Gd2CN2O2 in P-3m1, +1.5% biaxial strain in the (0001) plane; PBEsol+SOC; magnetization M: 1.99 μ_B/atom
ScMn$_2$In$_4$ in No. 139; MS-B86bl; magnetization M: 0.96 μ_B/atom
Re3Se2Te4 in P-6m2; r2SCAN+SOC; magnetization M: 0.24 μ_B/atom
NaTbSe$_2$ in No. 166, ε$_{biax}$ = +3% in the (11$\bar{2}$0) plane; DFT-PBEsol; magnetization M: 1.50 μ_B/atom
Hf$_4$CoSe$_8$ in No. 12; AM05; magnetization M: 0.13 μ_B/atom
MnFeZrGe2 in I-4m2, at 6 GPa; DFT-r2SCAN; magnetization M: 0.97 μ_B/atom
Ag$_2$CoGeSe$_4$ in No. 31, up-up-down-down spin configuration; DFT-r2SCAN; magnetization M: 0.00 μ_B/atom
Co$_5$Al$_4$ in No. 139, ε$_{biax}$ = -4.5% in the (001) plane; mBEEF; magnetization M: 0.64 μ_B/atom
IrNi$_5$ in No. 189, external pressure of 4 GPa; DFT-PBEsol; magnetization M: 0.63 μ_B/atom
VBr$_2$I in No. 40, up-up-down-down spin configuration; vdW-DF2; magnetization M: 0.00 μ_B/atom
Mn2PdNiSb2 in R3m, +1% biaxial strain in the (0001) plane; DFT (LDA); magnetization M: 1.34 μ_B/atom
Y$_2$CoPt$_3$Si$_4$ in No. 115; v2-sregTM; magnetization M: 0.09 μ_B/atom